At the MACE-MPA-0 (machine-learned potential) level, Mg$_2$Zn$_3$Se$_5$ (R3m) shows a second-order elastic constant C$_{44}$ of 17.63 GPa.
At the PET-MAD-S 1.6 (machine-learned potential) level, rutile-type SiO$_2$ shows a second-order elastic constant C$_{44}$ of 256.1 GPa. Experiment gives SiO2 (P42/mnm) a C44 of 252 GPa (stishovite (rutile structure), 298 K).
According to CHGNet 0.3.0 (machine-learned potential), Li2SbNbO6 (R-3) has a second-order elastic constant C$_{44}$ of 82.34 GPa, a Poisson's ratio (Voigt–Reuss–Hill average) of 0.269, an aggregate compressional wave velocity V$_P$ of 6.733 km s⁻¹, a speed of sound (shear waves, polycrystal) of 3.785 km s⁻¹ and a Debye temperature Θ$_D$ from the average sound velocity of 564.2 K.
At the PET-OMat-S (machine-learned potential) level, Y5N3P2 (R-3m) shows a second-order elastic constant C$_{44}$ of 93.80 GPa.